Computed values

Compound & Method & Remark & Insulator density [g/cm³] & Insulator's optical permittivity \\
\hline
gallium nitride–Al$_{0.7}$Ba$_{0.3}$O$_{0.82}$N$_{0.35}$ interface & DFT (r2SCAN) & a learned potential made the glass & 3.84 & 3.30 \\
4H-SiC–Si$_{0.8}$Sc$_{0.2}$O$_{1.63}$N$_{0.18}$ interface & DFT (r2SCAN) & a learned potential made the glass & 2.50 & 2.56 \\
gallium nitride–Hf$_{0.8}$La$_{0.2}$O$_{1.38}$N$_{0.35}$ interface & DFT (r2SCAN) & a learned potential made the glass & 8.51 & 4.62 \\
amorphous ScTaO4 on GaN & DFT (r2SCAN) & a learned potential made the glass & 5.61 & 3.88 \\
amorphous AlYO3 on 4H-SiC & DFT (r2SCAN) & a learned potential made the glass & 4.06 & 3.22 \\
amorphous Mg0.5Si0.5O0.91N0.39 on 4H-SiC & DFT (r2SCAN) & a learned potential made the glass & 2.72 & 2.88 \\
amorphous La0.8P0.2O1.7 on GaN & DFT (r2SCAN) & a learned potential made the glass & 5.47 & 3.67 \\
4H-SiC–Ba$_{2}$Y$_{2}$O$_{5}$ interface & DFT (r2SCAN) & a learned potential made the glass & 4.92 & 3.53 \\
gallium nitride–P$_{0.8}$Al$_{0.2}$O$_{2.3}$ interface & DFT (r2SCAN) & a learned potential made the glass & 1.95 & 1.97 \\